DFT results

According to PBE0-D3(BJ)//ωB97X-D3(BJ), the gas-phase dissociation Ge(OH)(acac) → Ge(acac) + OH (acac: acetylacetonato) (remark: not checked against measurements) has a ΔE_diss(0 K) of 4.26 eV.

At the DFT-HSE06 level, Ru incorporated on the Zn sublattice in zincite (ZnO) (charge +3, spin 1/2, about Cs symmetry, nucleus: O with 1 Ru at 2.01 Å and 3 Zn at 2.06 to 2.08 Å, 2.01 Å from the atom with the most spin) shows a l = 1 component of the spin population in the atom's PAW sphere of 0.037 electrons.

At the DFT-PBEsol level, wurtzite BN, 180° domain wall, (11-20) wall plane (the armchair inversion boundary) (remark: not checked against measurements) shows an EDW of 941.9 mJ/m², a DW migration barrier (whole wall, one step) of 947.4 mJ/m² and a polarization change across the domain wall of 426.7 μC/cm².

At the ωB97M-V//ωB97X-D3(BJ) level, the reaction MoF5(OH)⁺(g) → MoF4(OH)⁺(g) + F(g) (remark: not checked against measurements; a structure keeps a stray imaginary mode) shows a ΔE_diss(0 K) of 1.24 eV.

According to HSE06 ΔSCF on r2SCAN+rVV10 geometries, a C atom (bonded to H and 2 O) of intact adsorbed HCOOH on p(2×2) asymmetric-dimer reconstruction of clean Ge(100) (coverage 0.78 per nm²) (remark: less sure, as electrons probably drifted into a level that the hole pulls down) has a BE(C 1s) relative to E_vac of the surface prior to adsorption (single-line experimental calibration) of 293.60 eV.

According to rev-vdW-DF2, HCHO(ads) → HCO(ads) + H(ads) on MeCp-covered Ir(111) (1.9 MeCp/nm²) (1.61 nm² cell) (remark: this method missed its lab check on clean surfaces' barriers; any barrier to entering the layer is left out; the saddle is mainly another motion than the bond's breaking) has a transition-state energy referenced to the vapour-phase reactant of -0.85 eV.

At the DFT-HSE06 level, a substitutional Pt impurity next to a substitutional As impurity in c-Si (charge 0, spin 1/2, about Cs symmetry, nucleus: Si with 1 Pt at 2.33 Å and 3 Si at 2.33 to 2.40 Å, 2.33 Å from the atom with the most spin, mean of 2 alike) shows an atomic spin population (Voronoi partitioning) of 0.156 electrons, a s-projected spin magnetization within the atom's PAW sphere of 0.011 electrons, a l = 1 component of the spin population in the atom's PAW sphere of 0.052 electrons and a d-projected spin magnetization within the atom's PAW sphere of 0.002 electrons.

At the rev-vdW-DF2 level, COH* dissociation to CO* + H* over the Ru/Si-terminated CsCl-type RuSi(110) slab shows an O-H separation at the saddle point for the dissociating bond of 1.14 angstrom, a magnitude of the imaginary frequency at the transition state in the rigid-slab approximation of 800 1/cm, a net adsorbate charge at the transition state from Bader analysis of -0.10 e and a ZPE correction to the forward barrier of -0.16 eV.

According to harmonic transition-state theory on r2SCAN+rVV10//rev-vdW-DF2, PF2* ⟶ PF* + F* at the Ni-terminated (100) facet of δ-phase Ni2Si (lattice constants b < a < c) (remark: the same calculation in rev-vdW-DF2 missed its lab check on barriers) has a lg(k_fwd/s⁻¹) at 200 °C of 1.6, a lg(k_fwd/s⁻¹) at 300 °C of 3.5, a lg(k_fwd/s⁻¹) at 400 °C of 4.9 and a lg(k_rev/s⁻¹) at 300 °C, site-normalised, unit coverages of 1.7.

At the HSE06//r2SCAN+rVV10 level, originally unterminated anatase TiO2(101) in which 7.8 oxygen atoms per nm² have each been exchanged for 2 chlorine (1.16 nm² cell) (remark: a rebuilt layer, which a real surface needn't reach) shows a vacuum potential energy step change from the unmodified surface, relative to the deep-slab potential of 1.51 eV.

At the ωB97X-D3(BJ) level, gaseous SnH2Cl2⁻ (doublet, anion of: dichlorodihydridotin) shows a Sn–H distance (center to ligand) of 1.728 angstrom, a Sn–Cl distance (center to ligand) of 2.558 angstrom, a Cl–Sn–Cl valence angle of 162 degrees, a chlorine–tin–hydrogen angle of 95 degrees and a H–Sn–H valence angle of 107 degrees.

At the rev-vdW-DF2 level, substitutional Ni at a lattice site 3.9 Å below the stepped Ru(10-15) surface (remark: this method missed its lab check on pure metals) shows a Ni-for-Ru replacement energy (reference states: ferromagnetic solid for Ni, elemental solid for Ru) of 0.36 eV.

According to a collision-limit estimate on PBE0-D3(BJ), the gas-phase reaction [AlMe2(SMe)]2 → 2 AlMe2(SMe) (remark: not checked against measurements) has a log₁₀ of the upper-bound high-pressure-limit rate coefficient in s⁻¹ at 200 °C of 0.8, a log₁₀ of the upper-bound high-pressure-limit rate coefficient in s⁻¹ at 300 °C of 4.3 and a log₁₀ of the upper-bound high-pressure-limit rate coefficient in s⁻¹ at 400 °C of 6.7.

According to DFT (LDA), the intermediate structure of antiparallel bilayer PtS2 halfway between its AbC-AcB and AbC-BaC states (at +2% biaxial strain, sites lettered from the bottom, anions in capitals) (remark: not checked against measurements) has an E_tot − E_tot(AbC AcB stacking) of 31.48 meV per unit cell and an interlayer gap Δz between the interfacial atomic planes of 2.727 angstrom.

According to DFT-HSE06, H in an interstitial position next to B incorporated on the Ga sublattice in zinc-blende GaAs (in its lowest form at each charge) has a (1+/0) CTL above the VBM of 0.42 eV, a pressure coefficient of ε(+1/0) − EV of 15 meV/GPa and a rate of change with pressure of EC − ET for the (+1/0) level of 103 meV/GPa.

According to r2SCAN+rVV10, non-polar orthorhombic HfO2 (space group Pbcn) doped with 25 cat.% Sn (stress-free, one quasi-random Hf24Sn8O64 cell) (remark: not checked against measurements) has an energy referenced to the polar Pca21 structure of -27.6 meV per formula unit.